When an ordered monolayer of the amine C10H6F17N (R-NH2 → RNH2*, R = 1H,1H,2H,2H-perfluorodecyl) on bare Al(111) (2.42 molecules per nm², 1 per cell) is calculated with rev-vdW-DF2 (remark: this kind of calculation missed its lab check; such tilts were far too large), the polar angle of the tail axis measured from the substrate normal is 56 deg.